First-principles data

- methylated amorphous SiO2 (a model of SiOCH), with 2.8 Si-CH3 and 1.4 OH per nm², reaction O-H* + AlHMe2 → O-AlMe2* + H2 (AlHMe2 = hydridodimethylaluminium), 1.45 nm² cell, gas at 10 Pa: transition-state theory on HSE06-D3(BJ)//r2SCAN+rVV10 (remark: r2SCAN+rVV10 missed its lab check on sticking probabilities; one patch of a glass that a learned potential made; the slab may have a lower form) Arrhenius activation energy of the reaction from the adsorbed state (250 °C) 0.31 eV, log10 of the rate constant of the reaction from the adsorbed state in s⁻¹ (250 °C) 9.8, log10 of the reverse rate constant in s⁻¹ (250 °C) -0.3, log10 of the reaction probability per collision (250 °C) 0.0